r2SCAN predicts that an O atom (bonded to 2 Ga and 1 Zn at 1.82 to 1.94 Å) (the higher in coupling of 2 such) in a-InGaZnO4 at a low density of 4.75 g/cm³ (quenched structure 6, no defects) (remark: such values missed their lab check; a learned potential made the glass) has a ¹⁷O quadrupolar coupling constant C_Q of 6.01 MHz and a quadrupolar asymmetry parameter ηQ of 0.32.